DFT results

[r2SCAN] Au2AgIn (space group P4/mmm): average DOS within approximately ±0.2 eV of the Fermi level = 0.316 states/eV per atom, mean Fermi velocity ⟨v_F⟩ = 11.13 10⁵ m/s, direction-averaged ω_p = 8.554 eV, unscreened plasma energy in the basal plane = 8.771 eV, c-axis Drude plasma frequency = 8.102 eV, mean ρ_0 × λ over crystal directions = 8.866 10⁻¹⁶ Ω m²
[AM05] HfPd2P2 (space group P-3m1): average DOS within approximately ±0.2 eV of the Fermi level = 0.610 states/eV per atom
[mBEEF] Ga4NPAs2 (space group P-42m): average DOS within approximately ±0.2 eV of the Fermi level = 0.057 states/eV per atom
[LDA] VMnSi2 (space group F-43m): average DOS within approximately ±0.2 eV of the Fermi level = 0.834 states/eV per atom, mean Fermi velocity ⟨v_F⟩ = 2.890 10⁵ m/s, spin polarization P close to the Fermi level = 20.18 %, largest local magnetic moment (spin contribution) = 0.677 Bohr magnetons
[optB88-vdW] Hf2ZrRh (space group P4/mmm), uniaxial strain ε = +1.6% along [110]: average DOS within approximately ±0.2 eV of the Fermi level = 0.942 states/eV per atom, mean Fermi velocity ⟨v_F⟩ = 3.481 10⁵ m/s, energy relative to the unstrained structure = 1.962 meV atom⁻¹, uniaxial stress (tension positive) = 1.947 GPa
[MS-PBEl] LaMn2AlGaB (space group P4mm): average DOS within approximately ±0.2 eV of the Fermi level = 0.545 states/eV per atom, spin polarization P close to the Fermi level = -25.79 %, largest local magnetic moment (spin contribution) = 1.854 Bohr magnetons
[AM05] NiAuIn (space group Imma): average DOS within approximately ±0.2 eV of the Fermi level = 0.457 states/eV per atom
[MS-PBEl] Ti2NbSi2 (space group P4/mbm): average DOS within approximately ±0.2 eV of the Fermi level = 0.464 states/eV per atom
[r2SCAN] MnCo2CuN (space group P4/mmm): average DOS within approximately ±0.2 eV of the Fermi level = 0.566 states/eV per atom, spin polarization P close to the Fermi level = -56.18 %, largest local magnetic moment (spin contribution) = 3.244 Bohr magnetons
[optPBE-vdW] TaNb3AsBi3 (space group Pmm2), uniaxial strain ε = +2.4% along [010]: average DOS within approximately ±0.2 eV of the Fermi level = 0.323 states/eV per atom, energy relative to the unstrained structure = 3.340 meV atom⁻¹, uniaxial stress (tension positive) = 1.907 GPa
[MS1] 1T-palladium ditelluride, uniaxially strained by +2% along [11-20], zero transverse strain: average DOS within approximately ±0.2 eV of the Fermi level = 0.461 states/eV per atom, mean Fermi velocity ⟨v_F⟩ = 6.598 10⁵ m/s, energy relative to the unstrained structure = 3.565 meV atom⁻¹, uniaxial stress (tension positive) = 2.476 GPa
[r²SCAN+SOC] L21 TiCo2Ga, under biaxial strain of +4.5% in the (001) plane: average DOS within approximately ±0.2 eV of the Fermi level = 0.380 states/eV per atom, largest local magnetic moment (spin contribution) = 0.814 Bohr magnetons, magnitude of the largest atomic orbital magnetic moment = 0.025 Bohr magnetons